Computed values

| Compound | Space group | Method | Remark | Elastic-constant Debye temperature TD [K] |
|---|---|---|---|---|
| RbNaMg2P2 | No. 99 | GGA-PBEsol | - | 288.6 |
| CaGa3 | No. 221 | GGA-PBEsol | - | 326.9 |
| Pb2HgSSe2 | No. 44 | LDA | - | 154.3 |
| SrMnSnSb | Cmcm | MACE-MPA-0 (machine-learned potential) | doubtful: it relaxed to a cell whose proportions differ from the given one's by over 8% | 187.6 |
| GaAlTe3 | No. 9 | PET-MAD-S 1.6+D3(BJ) (machine-learned potential) | - | 204.2 |
| Ta2MoPd | No. 123 | GGA-PBEsol | - | 302.8 |
| K2HgBrCl3 | No. 8 | PET-OMat-S+D3(BJ) (machine-learned potential) | - | 139.7 |
| CaZn2TeO6 | R3 | GGA-PBEsol | - | 448.5 |
| Ba2Ag2O3 | No. 12 | GGA-PBEsol | - | 206.5 |
| Ge2Sn4SiC | Amm2 | PET-MAD-S 1.6 (machine-learned potential) | - | 251.1 |
| TiMg2 | No. 191 | GGA-PBEsol | - | 419.9 |
| NbW2Si6 | No. 21 | GGA-PBEsol | - | 602.1 |
| Ba2CaTaS6 | No. 12 | GGA-PBEsol | - | 212.8 |
| HfAgZnIn | No. 99 | HSE06 | - | 257.2 |
| Mg3BeS2Se2 | No. 160 | LDA | - | 287.6 |
| HfTiNbGe | P4mm | HSE06 | - | 298.2 |